{"formula": "Ba(OH)Br (barium hydroxide bromide)", "sg": "#62", "xc": "diffusion Monte Carlo on cohesion (with LDA's fixed nodes)", "cohesive energy by diffusion Monte Carlo [eV per atom]": 4.35}